DFT results

Compound, Symmetry, Case, Functional, Remark, Result, expt.
GeC3O8, C2, +1.5% biaxial strain in the (001) plane, HSE06@PBE, -, calculated band gap 6.49 eV, -
GeBiSb3Te7, P3m1, -2.4% (0001) biaxial strain, HSE06@PBE, -, calculated band gap 0.28 eV, -
ordered In0.75Ga0.25Te0.5Se0.5, Cm, "under uniaxial strain of -1.5% in the [100] direction, other dimensions fixed", PBE+D3(BJ), -, mean nearest-neighbor separation 2.648 Å; min. Te–1NN distance 2.688 Å; largest Te–ligand distance in the first coordination shell 2.835 Å, -
K4ZnSbAs, R3m, -, PET-OMAD-S (machine-learned potential), -, K_0 14 GPa, -
Mg2GaAl3O8, Cm, +1.5% uniaxial strain along [010], DFT-PBEsol, -, calculated band gap 3.33 eV, -
C36 TaCo2, -, -, DFT-PBEsol, -, ρ_calc 13.55 g cm⁻³; mean nearest-neighbor separation 2.472 Å; unit cell dimension a 4.698 Å; c-axis lattice parameter 15.32 Å; average Ta-site bond length (16 nearest neighbors) 2.783 Å, "a = 4.747, c = 15.47 Å (C36); TaCo2 (α, MgZn2 type, P63/mmc): density = 12.73 g/cm³ (X-ray density, X-ray diffraction)"
ordered HTa0.5Nb0.5Se3, R3, -, DFT (LDA), -, average DOS within approximately ±0.2 eV of the Fermi level 0.304 states/eV per atom, -
CoPt3Ni4Si8, Pm, -, PET-OMat-S (machine-learned potential), -, Voigt–Reuss–Hill shear modulus 66.03 GPa; VRH Young's modulus 175.5 GPa; ν_H 0.329; polycrystalline P-wave velocity 5.498 km/s; transverse sound velocity v_t of the polycrystalline aggregate 2.775 km/s; Debye temperature (elastic) 390.4 K, -
Sc3NbN4, Pm-3m, -, DFT-PBE, without LO-TO splitting, maximum zone-center phonon frequency (no LO-TO splitting) 523 cm^-1, -
MnAl2O4 spinel, Fd-3m, -, DFT-r2SCAN, -, volume 9.9 A^3/atom, -
ordered Mg0.5Cd0.5Se0.75Te0.25, P3m1, "(0001) biaxial strain, ε_∥ = +3.6%, ε_⊥ = 0", SevenNet-0+D3(BJ) (machine-learned potential), without LO-TO splitting, maximum zone-center phonon frequency (no LO-TO splitting) 272 cm^-1, -
Mg2OsH6, Fm-3m, -1.5% biaxial strain in the (111) plane, DFT-PBEsol, without LO-TO splitting, maximum zone-center phonon frequency (no LO-TO splitting) 2109 cm^-1, -